Simulation summary

formula	space group	system	method	remark	result
amorphous SiO2 with 4.1 OH per nm²	-	band of the Si-O stretch of OH bonded to Si (mixed with the motion of the slab's own bonds; the lower in wavenumber of 2 such; 4 modes per cell) at the reacting site before the step O-H* + Si(nPr)(OMe)3 → O-Si(OMe)3* + C3H8, 1.5 nm² cell	r2SCAN+rVV10	such values missed their lab check in r2SCAN+rVV10; one small patch, and a learned potential made the glass	ν̃_harm of the band's lowest-wavenumber component 917 1/cm; ω_harm (highest mode of the band) 998 1/cm; harmonic infrared absorption frequency for surface-normal polarisation 992 1/cm; harmonic vibrational wavenumber for polarisation in the surface plane 952 1/cm
additional H atom in a-W36Si14N50	-	mean over cells, without zero-point energy	PBEsol on rescaled r2SCAN geometries	not checked against measurements; for H in metallic glasses such barriers are mostly above the measured ones; a learned potential made the glass	activation energy Qp for permeation from gaseous H2 on a per-atom basis 0.96 eV
HfO2	Pca21, no. 29	Zr–vacancy complex (Zr_Hf–V_O), charge +1, spin 1/2, on the O site with 3 Hf at a mean 2.10 Å, about C1 symmetry, nucleus: Zr with 6 O at 2.11 to 2.21 Å, part of the defect and with the most spin	HSE	the isotropic part is numerically unsure by about 3 MHz; the electron may be partly the host's own; the isotropic part lacks core polarization	smallest-magnitude principal value of the ⁹¹Zr hyperfine tensor -111 MHz; ⁹¹Zr principal hyperfine coupling constant of intermediate magnitude -114 MHz; largest-magnitude principal value of the ⁹¹Zr hyperfine tensor -159 MHz
dopant–vacancy pair (Fe on Ti, vacancy on O) at the 180° domain wall parallel to (100) in tetragonal BaTiO3	-	with a and b clamped to SrTiO3, charge +1, defect at (0.5, 0.5, 0.5) and (0.5, 0, 0.5) of the non-polar parent's cell, one defect per 65 Å² of wall, wall moving held flat	LDA on r2SCAN+rVV10 geometries	not checked against measurements; sensitive to the k-mesh; may not be converged with the cell's length	Eb of the pristine domain wall (same wall area) 0.350 eV
bixbyite In2O3	Ia-3, no. 206	Zr–vacancy complex (Zr_In–V_In), charge -1, spin 1/2, on the In site with 6 O at a mean 2.18 Å and the In site with 6 O at a mean 2.19 Å, about C1 symmetry, nucleus: In with 6 O at 2.06 to 2.30 Å, 2.3 Å from the atom with the most spin	HSE	this charge is never the stable one; the isotropic part lacks core polarization	Fermi contact hyperfine parameter a of ¹¹⁵In -142 MHz; ¹¹⁵In anisotropic HF coupling A_aniso (A∥ = A_iso + 2A_aniso) -1.87 MHz
C in-diffusion at the N-terminated ε-TaN(10-11) surface	-	1.2 C atoms/nm², from its most stable site on the surface to that up to 2.15 Å deep	BEEF-vdW + harmonic transition-state theory on rescaled rev-vdW-DF2 geometries and vibrations	not checked against measurements; rough, as the saddle is mainly a motion of other atoms	decimal logarithm of the rate constant k in reciprocal seconds at 200 °C -5.8; decimal logarithm of the rate constant k in reciprocal seconds at 300 °C -2.5; decimal logarithm of the rate constant k in reciprocal seconds at 400 °C -0.3
vacancy-compensated In-doped Pca2₁ HfO2, In on 6.25% of cation sites and vacancies on 1.56% of O sites	-	(111) film at -2% biaxial strain, one quasi-random Hf30In2O63 cell, uniform polarization reversal with the polar and spacer layers swapping roles	HSE06 on r2SCAN+rVV10 geometries	not checked against measurements	ferroelectric switching energy barrier 38.9 meV per formula unit
NbC	Fm-3m, no. 225	F hopping between interstitial positions, at rest F takes a site of C and pushes that atom out	RPBE on rescaled r2SCAN geometries	not checked against measurements	3D migration energy barrier Em without zero-point correction 2.14 eV; activation energy for three-dimensional migration including r2SCAN zero-point energy 2.15 eV
m-ZrO2	-	Ge–Ge complex (Ge_Zr–Ge_Zr), in its lowest form at each charge	HSE	not checked against measurements	lowest diagonal component of the elastic dipole tensor in its principal axes, for charge state -2 and a Fermi level at the valence band edge (positive if it swells the crystal) -5.0 eV; middle eigenvalue of the elastic dipole tensor, charge state -2, EF at the valence band maximum (positive for lattice expansion) 3.8 eV; elastic dipole tensor, max. principal value (q = -2, EF at VBM, > 0 for expansion) 10.9 eV
P-for-In substitution near the interface of pseudomorphic In0.5Ga0.5As on InP(001)	-	6.8 Å into the InP from interface 1, at a site bonded to 4 P	r²SCAN	one site in one model; the same calculation in HSE06 missed its lab check	effective Hubbard correlation energy U of the defect at charge +1 0.17 eV; effective Hubbard correlation energy U of the defect at charge 0 0.57 eV; effective Hubbard correlation energy U of the defect at charge -1 0.33 eV
reaction Ti(N(CH3)2)4* → Ti(CH3NCH2)(N(CH3)2)3* + H* on Si-terminated C54-TiSi2(111) precovered with 3.9 N(CH3)2 per nm²	-	1.82 nm² cell	harmonic transition-state theory on RPBE//rev-vdW-DF2	the search may have missed a lower arrangement of the layer; may be too fast, as any rise to the separated fragments isn't counted; the reactant is unbound in this method, so this means little	lg(k_fwd/s⁻¹) at 200 °C -5.0; lg(k_fwd/s⁻¹) at 300 °C -2.0; lg(k_fwd/s⁻¹) at 400 °C 0.2
hydroxyl-covered (0001) face of alpha-Al2O3 bearing 15.3 bridged OH groups per square nanometre	-	Mo atom (in a molecule with no bond to the surface; bonded to 4 N) of intact adsorbed Mo(NtBu)2(NMe2)2, coverage 0.73 per nm²	r2SCAN+rVV10	-	length of the shortest molybdenum–nitrogen bond 1.76 Å; distance from Mo to its farthest bonded N neighbor 1.97 Å; z − z(top heavy atom of the adsorbate-free surface) 4.5 Å
bare GaN(11-20)	-	reaction PH3(g) → PH2* + H* (dissociative adsorption; PH2 goes to the Ga atom and H to the N atom) at two bonded surface atoms (bare Ga and bare N), 1.14 nm² cell	rev-vdW-DF2//r2SCAN+rVV10	r2SCAN+rVV10 missed its lab check on barriers	activation energy from the adsorbed state 1.12 eV; transition-state energy relative to the separated reactants 0.21 eV; activation barrier for the reverse reaction 1.70 eV
clean TiN(100)	-	surface Ti atom (bonded to 5 N, and to N of the adsorbate; 0.2 Å above the adsorbate-free surface's top heavy atom) beside the adsorbed product of the step NH3 → NH2* + H* (NH3 dissociates at a bond to H), coverage 0.86 per nm²	r2SCAN ΔSCF on r2SCAN+rVV10 geometries	its lab check passed, but had no case like this; the program warned about the relaxation's electronic state; the product may have lower forms	Ti 2p3/2 BE shift from the substrate signal 0.68 eV; initial-state Ti 2p3/2 chemical shift referenced to the substrate signal 0.59 eV; Ti 2p3/2 final-state shift vs. the substrate line 0.09 eV
CoSi2(111) without adsorbates, its outer trilayer consisting of one Co plane between two Si planes	-	C atom (bonded to 3 H and Al) of intact adsorbed AlMeCl2, coverage 0.91 per nm²	r2SCAN+rVV10	at best metastable, as a reacted form is lower	C–H bond length 1.09 Å; C–Al bond length 1.94 Å; z − z(top heavy atom of the adsorbate-free surface) 3.3 Å
Cu(CF3C(O)CC(CF3)O)(vtms) adsorbed on Al/Cu-terminated η2-CuAl(001) (axes b < c < a)	-	vtms: vinyltrimethylsilane, SiC5H12	rev-vdW-DF2	-	longest C–Si bond in the adsorbed species 1.91 Å; internal Cu-O bond length of the adsorbate 2.10 Å; longest O–C bond in the adsorbed species 1.31 Å; longest C–F bond in the adsorbed species 1.36 Å
adsorbate-free Cu (111) facet	-	Si atom (bonded to N and 3 C) of intact adsorbed trimethyl(pyrrolidino)silane, coverage 0.67 per nm²	r2SCAN+rVV10	-	Si–N bond length 1.79 Å; length of the shortest silicon–carbon bond 1.86 Å; distance from Si to its farthest bonded C neighbor 1.88 Å; z − z(top heavy atom of the adsorbate-free surface) 3.6 Å
reaction TaCp(CO)4(g) + 2 SiH3N(CH3)2(g) → TaSi2(s) + 2 CH3NCH2(g) + 5/2 C2H4(g) + 4 CO(g) + 3/2 H2(g)	-	-	r2SCAN+rVV10//rev-vdW-DF2	this method missed its lab check, putting depositions too far uphill	electronic energy of reaction 5.47 eV; thermodynamic driving force as ΔG of reaction at 200 °C, each gas at 1 bar 0.38 eV; thermodynamic driving force as ΔG of reaction at 300 °C, each gas at 1 bar -0.61 eV; thermodynamic driving force as ΔG of reaction at 400 °C, each gas at 1 bar -1.59 eV
B4 ZnO	-	Ni incorporated on the Zn sublattice (Ni_Zn), net spin 3 μB at charge +1 and 2 μB at charge 0	HSE06 + one-dimensional multiphonon theory	from an extrapolated curve; other routes probably dominate; such values missed their lab check badly, and real capture can be far faster	electron capture cross-section σn at 300 K via direct multiphonon emission, defect charge q = +1 before capture 3.4e-18 cm²; electron capture cross-section σn at 150 K via direct multiphonon emission, defect charge q = +1 before capture 4.7e-18 cm²; electron capture cross-section σn at 450 K via direct multiphonon emission, defect charge q = +1 before capture 3.2e-18 cm²; electron trapping coefficient at 300 K via direct multiphonon emission, trap charge state +1 prior to capture 8e-11 cm³/s; Ea of the electron capture cross section around 300 K, defect initially in charge state +1 -0.01 eV
NH3-assisted oxidation by H2O2 in water of the Si-Ge bond in a SiH(GeH3)2-GeH3 cluster representing SiGe	-	3 further explicit waters, etchant at 1 mol/L, its parts already together, multistep oxidation	LC-ωPBE-D3(BJ)/SMD//B3LYP-D4	this method missed its lab check; the change with temperature is unreliable; ωB97M-V's barriers for Ge and SiGe are far above those from measured etch rates	log10 of the per-bond transition state theory rate in s⁻¹ at 80 °C with 1 M preformed etchant complex -4.3
In-Ga-Zn oxide (amorphous, 2:1:2 metal atomic ratio)	-	O atom (bonded to 2 Ga and 2 Zn; 2.93 Å from the defect) at an O vacancy with one H 2.2 Å away (charge -1; as H on metal; the missing O was bonded to 3 In and 1 Ga; the metals nearest to the vacant site are Ga at 1.6 Å, In at 2.2 Å, In at 2.5 Å, In at 2.5 Å and Ga at 3.4 Å)	LAK on r2SCAN geometries	such values missed their lab check; a learned potential made the glass; it may ionize in a larger cell; metals trap two of the electrons, and in HSE06 such forms are almost never as stable as charge +1	¹⁷O quadrupolar coupling constant C_Q 2.59 MHz
freestanding (010)-oriented antipolar Pbca Hf0.5Zr0.5O2 thin film with a thickness of 6 cation layers	-	indexed on a 10.0 × 5.2 × 5.1 Å cell, Hf and Zr in alternate planes, at +3% biaxial strain, bare	r2SCAN+rVV10	not checked against measurements; it may have no barrier to the lower form; only metastable	magnitude of the in-plane cation off-centering relative to the anions at the slab center 0.062 Å; unsigned cation–anion polar displacement along the film normal at mid-thickness 0.006 Å
an antiparallel bilayer of MgCl2 on GaS sliding from AbbA BaC to AbbA CbA stacking	-	sites lettered from the bottom, anions in capitals, strained to a common lattice	rev-vdW-DF2	not checked against measurements	lattice parameter a 3.611 Å; change in the electrostatic potential discontinuity, top-side minus bottom-side vacuum 21.0 mV; 2D ferroelectric polarization (half the magnitude of the out-of-plane dipole change per area on switching) 0.093 pC/m; peak interlayer shear stress (out of AbbA CbA stacking) 232 MPa
additional Tl atom in porous low-k organosilicate (SiCOH) containing two CH3 groups for every three Si	-	charge 0, mean over cells' lowest sites	r²SCAN	this method missed its lab check; the glass is a bond-switching model	shortest interatomic distance from Tl 2.99 Å
Si-terminated HfSi(210) (lattice constants b < c < a) with adsorbed NO	-	-	rev-vdW-DF2	this method missed its lab check on binding energies	adsorption Gibbs free energy ΔG_ads(T, p) at T = 200 °C and p = 10 Pa, harmonic approximation -2.08 eV; adsorption Gibbs free energy ΔG_ads(T, p) at T = 300 °C and p = 10 Pa, harmonic approximation -1.82 eV; adsorption Gibbs free energy ΔG_ads(T, p) at T = 400 °C and p = 10 Pa, harmonic approximation -1.56 eV
intermediate in the gas-phase ligand-exchange reaction TaH(CH3)2Cl2 + AlH3 → TaH2(CH3)Cl2 + AlH2(CH3)	-	singlet, with both the old and the new bonds	ωB97X-D3(BJ)	-	scissile Ta–C bond distance 2.32 Å; tantalum-carbon bond order from Mayer analysis for the bond that the reaction breaks 0.64; scissile Al–H bond distance 1.68 Å; aluminum-hydrogen bond order from Mayer analysis for the bond that the reaction breaks 0.42; Ta–H separation for the bond created by the reaction 1.90 Å; Mayer bond index of the Ta-H bond that the reaction creates 0.48
amorphous InZnO_x (In/Zn = 1/1)	-	hydroxyl's O at interstitial H (charge +1)	r2SCAN with a full core hole	such values missed their lab check; a learned potential made the glass; some sites aren't minima in HSE06; some sites include a lasting rearrangement of the glass	O K-edge absorption centroid shift relative to the same atom without the defect, averaged over 28 sites 1.03 eV; minimum signed shift among 28 sites of the O K-edge NEXAFS centroid from that of the same atom in the defect-free cell 0.72 eV; O K-edge XAS center-of-mass shift relative to the same atom with no defect (top of the range over 28 sites) 1.65 eV; 1σ dispersion of the change in X-ray absorption centroid position at the oxygen K edge over 28 sites 0.24 eV; change in centroid energy of an atom's O K-edge absorption on introducing the defect, averaged over the 9 sites with a first coordination shell of 2 In and 1 Zn 1.02 eV; shift of the O K-edge absorption centroid relative to the same atom without the defect, mean over the 8 sites bonded to 3 In 1.17 eV
free monolayer of h-BN	-	one impact of a neutral 35 eV Ar atom, incident along the normal, on a line that passes 0.71 Å from B at the top and 0.73 Å from N at the top, slab at 0 K, depths below the host's highest atom, negative above it	r2SCAN molecular dynamics	one trajectory, not a mean	projectile kinetic energy Ek at time 1 fs 35.03 eV; projectile kinetic energy Ek at time 6 fs 34.82 eV; projectile kinetic energy Ek at time 11 fs 33.00 eV; projectile kinetic energy Ek at time 16.4 fs 24.35 eV; projectile kinetic energy Ek at time 21.9 fs 9.28 eV; projectile kinetic energy Ek at time 25.6 fs 3.30 eV
tantalum- and nitrogen-doped tetragonal Hf0.5Zr0.5O2 (space group P42/nmc) with Ta on 12.5% of the cation sites and N on 6.25% of the anion sites	-	stress-free, one quasi-random Hf14Zr14Ta4O60N4 cell	r2SCAN+rVV10	not checked against measurements; the tetragonal cell is distorted, and is tetragonal only on average; the atoms moved further after the cell was relaxed, which leaves some stress	mean electronic dielectric constant 5.21
gaseous PH(NEt2)2	-	name: bis(diethylamino)phosphine	binary-encounter-Bethe (BEB) theory on Hartree-Fock orbitals with an ωB97M-V threshold	this method missed its lab check	maximum total electron-impact ionization cross section 29.2 Å²
breaking of the Sc-O bond by HCl(aq) in scandium silicate modeled as the cluster Sc(OH)2(H2O)-OSi(OH)3	-	3 further explicit waters, etchant at 1 mol/L, its parts already together, a path on which the metal first binds the new group	r2SCAN-D4/SMD//B3LYP-D4	this method missed its lab check; the change with temperature is unreliable; the metal has fewer neighbors than in many solids, so may react far more easily than its film; the metal may hold too few waters; ωB97M-V's barriers on metals are below measured ones; forms with a further bridge, which can be much lower, were left out	log10 of the per-bond transition state theory rate in s⁻¹ at 80 °C with 1 M preformed etchant complex 5.1
H_i in low-density a-InGaZnO4 (ρ = 5.24 g/cm³)	-	charge +1, as a hydroxyl whose O is bonded to Zn at 1.91 Å, Zn at 1.95 Å, with the next O 2.32 Å from H	r²SCAN	a learned potential made the glass; this method's wavenumbers just missed their lab check	harmonic O-H stretching frequency 3688 1/cm; O-H bond length 0.968 Å; Bader charge on H 0.60 e